With DFT (PBEsol), we obtain for Ga3InPSb3 (Amm2) ((100) plane strained biaxially by +3%, remaining dimensions unchanged) a ΔE vs. the undeformed cell of 18.41 meV/atom and a mean biaxial stress (tension positive) of 3.436 GPa. With vdW-DF-cx, we obtain for B19 TiPd (Pmma) a DOS within ~0.2 eV of EF of 1.184 states/eV per atom and a mean Fermi speed of 2.937 10⁵ m/s.